DFT results

Within RPBE, a nanosheet of As2Se3 (arsenic selenide) (on the lattice of Sb2Se3) is found to have an electron affinity of 5.0 eV. A nanosheet of CdI2 (cadmium iodide) was studied in PBEsol+D3(BJ), where its electron affinity equals 3.8 eV.